Crystal; System; Functional; Remark; V_rel (q = 0) [Å³]
zinc-blende ZnS; Pd(i) center, most stable configuration on the diffusion path; DFT (r2SCAN); not checked against measurements; 10.7